Compound; Symmetry; System; Method; Remark; Result
Nb₇Rh₆(10-11) surface; No. 166; 8.9-Å-thick slab; DFT (LDA); -; E_vac − EF 4.14 eV
ScBiSe₃; No. 160; Ti_Sc center, doped with 14.3% titanium; HSE06+D3(BJ); -; "calculated gap between the highest occupied and lowest unoccupied levels 1.643 eV; net spin magnetization integrated over the cell 1 Bohr magnetons; highest spin moment of any atom 0.897 Bohr magnetons"
Ni₃Cu(11-20) surface; No. 166; 4.9-Å-thick slab; DFT-r2SCAN; -; magnetization M 0.55 μB per atom
LaLu₅Nb₂O₁₄; No. 12; -; DFT-PBEsol; doubtful: the cell and its end members may not have kept one structure; La₃NbO₇–Lu₃NbO₇ mixing energy (Cmcm endmembers as reference) -23.26 meV atom⁻¹
BeTlCl₃; No. 12; -; DFT-r2SCAN; -; average electron effective mass 0.55 m_e
HgZnTe₂(110) surface; No. 122; 8.9-Å-thick slab; DFT-HSE06; -; surface energy per unit area 0.19 J m⁻²
Y4SiAs2Se; I-4m2; Bi substituting for Se, 1 in 8; DFT-r2SCAN; -; average DOS within approximately ±0.4 eV of the Fermi level 0.214 states/eV per atom
NiAu₄Cu₅; No. 123; -; r2SCAN+rVV10; -; mean atomic volume 13.6 Å³/atom
CaPtAuAl₂; No. 42; -; PET-MAD-S 1.6 (machine-learned potential); -; "G_VRH 31.57 GPa; modulus of elasticity (Hill average) 85.17 GPa; polycrystalline Poisson's ratio ν (Hill average) 0.349; isotropic aggregate VP 4.067 km s⁻¹; transverse acoustic velocity vT in polycrystalline form 1.958 km s⁻¹; Debye temperature derived from elastic moduli 243.0 K"
L11 PtCu; -; -; DFT-r2SCAN; -; average DOS within approximately ±0.4 eV of the Fermi level 0.491 states/eV per atom
La₆GeTe₃S₂; No. 12; P_Te center (site 2 of 2), 1-in-9 replacement; DFT-r2SCAN; -; average DOS within approximately ±0.4 eV of the Fermi level 0.448 states/eV per atom
TaVSi₂As₂; No. 99; -; DFT-HSE06; -; average DOS within approximately ±0.4 eV of the Fermi level 0.175 states/eV per atom
Ga₂AlP₂Sb; No. 8; -; TASK; doubtful; reciprocal of the direction-averaged inverse hole effective mass 0.236 m_e
hexagonal UPt₃(0001) surface; -; 9.9-Å-thick slab; DFT-r2SCAN; doubtful: the cell isn't fully relaxed; surface energy per unit area 1.38 J m⁻²
MgSnP₂O₈; No. 12; -; AK13; -; average electron effective mass 0.86 m_e
Co3Cu4; I4mm; -; MEAM (force field); -; "elastic modulus C44 79.43 GPa; polycrystalline Poisson's ratio ν (Hill average) 0.323; isotropic aggregate VP 5.336 km s⁻¹; transverse acoustic velocity vT in polycrystalline form 2.729 km s⁻¹; Debye temperature derived from elastic moduli 402.2 K"
YCoAl2; -; (001) film, about 14 Å thick, with Si for the outermost Al; DFT-HSE06; -; E_vac − EF 4.34 eV
Au₂SbF₈; No. 12; 2D form, 1L; HSE06+D3(BJ); doubtful: the k-mesh, or the interpolation on it, may be too coarse; E_vac − EF 8.28 eV
MoAl₄(001) surface; No. 87; 10.5-Å-thick slab; r2SCAN+SOC; doubtful: it includes the strain energy of another functional's geometry; surface energy per unit area 1.90 J m⁻²
In₂Ga₂BAs₅(010) surface; No. 8; 7.9-Å-thick slab; DFT-PBEsol; -; calculated energy band gap 0.76 eV
SmScGe(100) surface; No. 139; 8.6-Å-thick slab; DFT-PBEsol; -; magnetization M 2.05 μB per atom
Sr₂RhGa₆(10-10) surface; No. 164; 20.8-Å-thick slab; DFT-r2SCAN; -; calculated energy band gap 0.00 eV
Pb₄SSe₃; No. 11; -; DFT-HSE06; -; formation enthalpy -0.59 eV/atom
Sc₄RhNi₂; No. 166; -; DFT-PBEsol; -; average DOS within approximately ±0.4 eV of the Fermi level 0.694 states/eV per atom